DFT results

At the r2SCAN level, Ba1 Si1 Sr1 (Pnma) (at 600 kelvin) shows a phonon frequency at 50% of cumulative κ_lat (grain size 100 nm) of 37 cm-1 and a phonon frequency at 90% of cumulative κ_lat (grain size 100 nm) of 119 cm-1. At the r2SCAN+U level, Ni1 O12 P4 Zn1 (C2/c) (at 300 kelvin) shows a phonon frequency at 50% of cumulative κ_lat (grain size 100 nm) of 64 cm-1 and a phonon frequency at 90% of cumulative κ_lat (grain size 100 nm) of 239 cm-1. According to r2SCAN, Cs2 O13 P3 Sb3 (P-1) (at 300 kelvin) has a phonon frequency at 50% of cumulative κ_lat (grain size 100 nm) of 29 cm-1 and a phonon frequency at 90% of cumulative κ_lat (grain size 100 nm) of 243 cm-1. According to r2SCAN+rVV10, Pd3P2Se6S2 (P-3m1) (at 300 K) has a phonon frequency at 50% of cumulative κ_lat (grain size 100 nm) of 30 cm-1 and a phonon frequency at 90% of cumulative κ_lat (grain size 100 nm) of 103 cm-1. According to r2SCAN+U, Ba1 Mn2 O3 (Immm) (at 300 kelvin) has a phonon frequency at 50% of cumulative κ_lat (grain size 100 nm) of 88 cm-1 and a phonon frequency at 90% of cumulative κ_lat (grain size 100 nm) of 300 cm-1. At the r2SCAN+U level, Mn1 O6 Sb1 V1 (Pbcn) (at 600 kelvin) shows a phonon frequency at 50% of cumulative κ_lat (grain size 100 nm) of 89 cm-1 and a phonon frequency at 90% of cumulative κ_lat (grain size 100 nm) of 282 cm-1. At the r2SCAN level, PtSi3P2 (P1) (at 300 K) shows a phonon frequency at 50% of cumulative κ_lat (grain size 100 nm) of 86 cm-1 and a phonon frequency at 90% of cumulative κ_lat (grain size 100 nm) of 186 cm-1. At the r2SCAN level, Bi2 Cl1 O4 Tb1 (P4/mmm) (at 300 kelvin) shows a phonon frequency at 50% of cumulative κ_lat (grain size 100 nm) of 72 cm-1 and a phonon frequency at 90% of cumulative κ_lat (grain size 100 nm) of 326 cm-1. At the r2SCAN level, Pb2YSbO6 (C2/c) (at 300 K) shows a phonon frequency at 50% of cumulative κ_lat (grain size 100 nm) of 51 cm-1 and a phonon frequency at 90% of cumulative κ_lat (grain size 100 nm) of 246 cm-1. At the r2SCAN+rVV10 level, 1T-platinum disulfide (at 600 kelvin) shows a phonon frequency at 50% of cumulative κ_lat (grain size 100 nm) of 95 cm-1 and a phonon frequency at 90% of cumulative κ_lat (grain size 100 nm) of 154 cm-1. According to r2SCAN+rVV10, vacancy-ordered double perovskite cesium chloroplatinate (at 300 kelvin) has a phonon frequency at 50% of cumulative κ_lat (grain size 100 nm) of 36 cm-1 and a phonon frequency at 90% of cumulative κ_lat (grain size 100 nm) of 56 cm-1. According to r2SCAN+rVV10, digallium pentatelluride (C2/m) (at 300 kelvin) has a phonon frequency at 50% of cumulative κ_lat (grain size 100 nm) of 42 cm-1 and a phonon frequency at 90% of cumulative κ_lat (grain size 100 nm) of 98 cm-1.